Calculated properties

W5Mo (C2/m) / r²SCAN / spectral reflectance R(λ) at 450 nm 52 % / spectral reflectance R(λ) at 550 nm 56 % / spectral reflectance R(λ) at 633 nm 55 % / spectral reflectance R(λ) at 650 nm 55 %